Computed values

Within CCSD(T)//ωB97X-D3(BJ), the gas-phase dissociative ionization e⁻ + Hf(NH2)(NMe2) → Hf(NH2) + NMe2⁺ + 2 e⁻ (remark: not checked against measurements; a ground state's spin is unsure; the ion is taken intact, though it has a lower isomer) is found to have a thermodynamic threshold energy at 0 K of 12.98 eV.

V_O defect in amorphous In-Ga-Zn oxide, In/Ga/Zn = 2/1/3 (mean over 4 sites with 3 In + 1 Zn around the O site) was studied in HSE06 (remark: a learned potential made the glass; not checked against measurements; the RPA puts such levels lower in energy; leaves out sites that trap nothing; some of its traps are shallow in r2SCAN, and may ionise in a larger cell), where its (0/+2) defect level below the bottom of the conduction band equals -0.19 eV, its CTL (+2/0) depth from the CBM, including any downhill hop at each charge equals -0.74 eV and its trap depth of ε(+2/0) below the CBM, no hop between the two charge states equals -0.15 eV.

N on O's site in amorphous Ga-Zn oxide (Ga:Zn = 2:1) (at an O site originally bonded to Ga at 1.85 Å, Ga at 2.03 Å, Zn at 2.12 Å, Zn at 2.15 Å, Fermi level at the conduction band minimum, against ½N2 and ½O2) was studied in r2SCAN (remark: a learned potential made the glass; not checked against measurements, and a related check on crystals missed; a single hole may be bound too weakly; one site in one model), where its formation energy in charge state 0 equals 4.61 eV.

the gas-phase dissociative electron attachment e⁻ + Zr(NMe2)(OH)3 → Zr(NMe2)(OH)2⁻ + OH was studied in r²SCAN-D4//ωB97X-D3(BJ) (remark: not checked against measurements), where its thermodynamic threshold energy at 0 K equals 5.05 eV.